Within GGA-PBEsol, ordered NaI0.5Cl0.5 (space group No. 123) (remark: doubtful: the cell and its end members may not have kept one structure) is found to have an energy of mixing from NaCl and NaI in the Fm-3m structure of 62.53 meV/atom.